| crystal | case | method | remark | in-plane lattice constant held at the single-layer value [Å] | binding energy per interface between layers [meV/Å^2] | electrostatic potential jump from the vacuum below to the vacuum above [mV] | out-of-plane 2D polarisation (positive upwards) [pC/m] |
|---|---|---|---|---|---|---|---|
| 5-layer stack of MoS2 in AbA CaC AcA BaB AbA stacking | registry given bottom first, anions in caps | optB86b-vdW | not checked against measurements | 3.161 | 25.28 | 118.2 | 1.047 |